Computed values

At the r2SCAN level, Sr2MgGa3Sn4 (space group P-4m2) shows a bulk modulus of 46 GPa.
At the r2SCAN+rVV10 level, CuSn2TeS3 (space group R-3m) shows an electrons per atom (filled shells, Cu 3d) of 9.7, a band centre from the valence band top (filled shells, Cu 3d) of -2.17 eV, an electrons per atom (filled shells, Sn 5s) of 1.4, a band centre from the valence band top (filled shells, Sn 5s) of -7.30 eV, an electrons per atom (filled shells, Sn 5p) of 1.9 and an electrons per atom (filled shells, Te 5s) of 1.8.
At the HSE06 level, monoclinic Br2C6F4 (space group P21/c) shows a calculated band gap of 4.32 eV.
At the r2SCAN level, tetragonal F2Fe2ORa2Se2 (space group I4/mmm) shows a mean Bader charge (Ra) of 1.62 e, a mean Bader charge (Fe) of 1.15 e, a mean Bader charge (O) of -1.35 e, a mean Bader charge (Se) of -1.22 e and a mean Bader charge (F) of -0.87 e.
At the r2SCAN level, trigonal Hf3TaV8 (space group P3m1) shows a log moment slope with log volume of 13.4 and a hydrostatic bulk modulus of 123 GPa.
According to r2SCAN, orthorhombic Nb12Sn3Te (space group Pmmm) has an interband ε2 (0.5 eV) of 79, an interband ε2 (0.75 eV) of 53, an interband ε2 (1 eV) of 41, an interband ε2 (1.25 eV) of 39, an interband ε2 (1.5 eV) of 36 and an interband ε2 (2 eV) of 27.
According to r2SCAN, tetragonal Ca2Cu4P5Pd2 (space group I4/mmm) has a permittivity at 633 nm (ε1) of 7.0 and a permittivity at 633 nm (ε2) of 9.1.
According to r2SCAN, monoclinic C3Cr4Ta2Zn3 (space group C2/c) has an electrons per atom (filled shells, Ta 5d) of 4.0, a band centre from the Fermi level (filled shells, Ta 5d) of -3.31 eV, an electrons per atom (filled shells, Cr 3d) of 5.2, a band centre from the Fermi level (filled shells, Cr 3d) of -2.60 eV, an electrons per atom (filled shells, Zn 3d) of 9.9 and a band centre from the Fermi level (filled shells, Zn 3d) of -7.35 eV.
According to r2SCAN+rVV10, rhombohedral HSeTeV (space group R3m) has a nearest neighbours (V–H) of 1.94 Å, a nearest neighbours (V–Se) of 2.52 Å and a nearest neighbours (H–Te) of 2.66 Å.
According to r2SCAN, hexagonal CuNi6Zn (space group P-6m2) (remark: metallic, and in good metals electrons carry most of the heat) has a bulk over shear modulus of 2.57, a longitudinal sound speed of 5.71 km/s, a transverse sound speed of 2.89 km/s, a mean sound speed of 3.24 km/s, a Debye temperature of 435 K and a minimum lattice thermal conductivity of 1.3 W/(m K).
According to r2SCAN shifted to the HSE06 gap, Na3Ti2VSe6 (space group C2/m) has a refractive index at long wavelengths of 3.07, an electronic permittivity of 9.44, a refractive index at 589 nm of 1.80, a birefringence at long wavelengths of 0.835, a birefringence at 589 nm of 1.083 and an onset of direct absorption at 1 per μm of 1.09 eV.
According to r2SCAN, tetragonal MgSbZr (space group P4/nmm) has an electrons outside the atoms per formula unit of 0.06.
At the r2SCAN level, orthorhombic Ca6Pd5Zn (space group Immm) shows a unscreened plasma energy of free electrons of 4.80 eV, a least unscreened plasma energy over polarisations of 4.71 eV, a lowest plasmon of 9.71 eV, a plasmonic quality −ε1/ε2 at 633 nm of 1.4, a sunlight absorbed by an opaque piece of 30 % and a daylight through a 10 nm film of 47 %.
At the r2SCAN+U level, orthorhombic BaCoDy2O5 (space group Immm) shows an elastic constant (C11) of 288 GPa, an elastic constant (C12) of 57.0 GPa, an elastic constant (C13) of 115 GPa, an elastic constant (C22) of 285 GPa, an elastic constant (C23) of 73.1 GPa and an elastic constant (C33) of 249 GPa.
According to r2SCAN, cubic AgRh2S4 (space group Fd-3m) has a bulk modulus of 108 GPa.
At the r2SCAN level, tetragonal BaPt6Sb4 (space group I-42m) shows a mean Bader basin volume (Ba) of 24.1 Å³, a mean Bader basin volume (Pt) of 22.1 Å³ and a mean Bader basin volume (Sb) of 21.2 Å³.